Crystal & Space group & System & Method & Remark & Result \\
\hline
orthorhombic Sn3GeO8 & C222, orthorhombic & neutral tin vacancy defect (Vac_Sn) (site 1 of 2), 36-site supercell, all Δμ = 0 relative to the elemental phases & r²SCAN & - & E_f 11.98 eV \\
tetragonal Ti6FeCo3Zn2 & I4mm, tetragonal & - & PET-OMat-S (machine-learned potential) & - & E_form -0.32 eV/atom \\
β-beryllium oxide & - & platinum at the beryllium position (Pt_Be), with 6.25% platinum & HSE06 & - & computed highest occupied to lowest unoccupied eigenvalue gap 2.198 eV; total magnetization of the cell 2 μB; largest atomic spin magnetic moment 1.124 μB \\
Sc2PbZrO6 & R3 & neutral O vacancy (site 1 of 2), 30-atom cell & HSE12s & - & computed widest band gap in the vicinity of the Fermi level 2.131 eV; computed highest occupied to lowest unoccupied eigenvalue gap 1.628 eV \\
trigonal AuCu2Sn3 & P-3m1, trigonal & (10-10)-oriented surface, 3.6 Å thick film & r²SCAN & - & work function φ 4.48 eV \\
monoclinic HfTaCrN3 & C2/m, monoclinic & - & PBEsol & - & mass density 12.25 g/cm^3; average nearest-neighbour interatomic distance 2.118 angstrom; a-axis length 5.347 angstrom; cell parameter along the b axis 9.141 angstrom; lattice constant c 5.326 angstrom; lattice angle β of the conventional cell 109.2 deg \\
cubic Fr3IrF6 & Fm-3m, cubic & neutral interstitial oxygen atom (O_i), 30-site supercell & PBEsol & doubtful & computed widest band gap in the vicinity of the Fermi level 1.890 eV \\
tetragonal La2Pd4Ge3As & P4mm, tetragonal & neutral lanthanum vacancy defect (Vac_La) (next to 8 Ge and 8 Pd), 30-site supercell, all Δμ = 0 relative to the elemental phases & optB88-vdW & doubtful: it includes the strain energy of another functional's geometry & E_f 4.29 eV \\
orthorhombic Sc2InAlN4 & Cmmm, orthorhombic & - & LDA & - & computed widest band gap in the vicinity of the Fermi level 0.792 eV; computed highest occupied to lowest unoccupied eigenvalue gap 0.792 eV \\
HfPt2S2Se4 & C2/m & sheet, 1 layer & GLLB-SC & - & conduction-band effective mass 0.66 m_e \\
RaB2PbO6 & R-3 & Zn substituting for B, 1 in 8 & DD-PBE0 & doubtful: the run may have ended in a false, metastable or unconverged electronic or spin state & computed widest band gap in the vicinity of the Fermi level 2.608 eV; computed highest occupied to lowest unoccupied eigenvalue gap 0.000 eV \\
trigonal MgZrSb2 & P-3m1, trigonal & (10-10)-oriented surface, 10.6 Å thick film & MS-B86bl & doubtful: it includes the strain energy of another functional's geometry & specific surface energy 0.76 J/m² \\
tetragonal MgLaInSiO6 & I-4, tetragonal & - & rMS-RPBEl & - & conduction-band effective mass 0.43 m_e \\
orthorhombic CuPbAsS3 & Pmn2_1, orthorhombic & neutral interstitial hydrogen atom (H_i), 24-site supercell, all Δμ = 0 relative to the elemental phases & LDA & doubtful: it includes the strain energy of another functional's geometry & E_f 0.56 eV \\
benitoite-type BaSi4O9 & - & boron at the silicon position (B_Si) (6-fold site), site fraction 1/8 & SevenNet-0+D3(BJ) (machine-learned potential) & - & substitution energy 4.72 eV \\
monoclinic CsBiO2 & C2/c, monoclinic & antimony at the bismuth position (Sb_Bi), site fraction 1/8 & HSE06 & - & substitution energy -0.77 eV \\
monoclinic YAl3O6 & C2/c, monoclinic & (001)-oriented surface, 10.2 Å thick film & HSE12s & doubtful: it includes the strain energy of another functional's geometry & specific surface energy 1.54 J/m² \\
trigonal CsScCdBr6 & P312, trigonal & (11-20)-oriented surface, 3.5 Å thick film & HISS & doubtful: it includes the strain energy of another functional's geometry & specific surface energy 0.11 J/m² \\
tetragonal BaLaSb & I4/mmm, tetragonal & bismuth at the antimony position (Bi_Sb), site fraction 1/10 & r2SCAN+SOC & - & substitution energy 0.45 eV \\
monoclinic Cd2Si2PAs3 & C2, monoclinic & gold at the cadmium position (Au_Cd), site fraction 1/8 & LDA & - & computed widest band gap in the vicinity of the Fermi level 0.614 eV; computed highest occupied to lowest unoccupied eigenvalue gap 0.000 eV \\
Ti3Zn2O & P4132 & - & LDA & doubtful: it includes the strain energy of another functional's geometry & E_form -1.25 eV/atom \\
Ba2AgZn3 & Fmmm & neutral Zn interstitial, 24-atom cell & PBEsol & - & maximum displacement of a host atom from its unrelaxed position 0.914 angstrom \\
monoclinic Fe5Ni6Si & C2/m, monoclinic & neutral nickel vacancy defect (Vac_Ni) (next to 6 Fe, 4 Ni and 2 Si), 24-site supercell, all Δμ = 0 relative to the elemental phases & HSE06 & doubtful: it includes the strain energy of another functional's geometry & E_f 1.61 eV \\
rhombohedral Sn4P5N3 & R3, rhombohedral & - & r²SCAN & - & cell volume per atom 17.0 A^3/atom \\